Task: estimate the r2SCAN+rVV10 result for face-centered cubic Au(111) on tetragonal Sr4As2O(001) (remark: this method failed a lab check: work of separation).
Answer: ideal work of separation (W_sep) 1.35 J/m^2

Task: estimate the r2SCAN+rVV10 result for Sc(0001) on NiGe(011) (MnP structure) (remark: this method failed its lab check).
Answer: separation work 3.80 J/m^2, W_adh (upper limit 2 × metal surface energy) 3.00 J/m^2 and contact angle 0 deg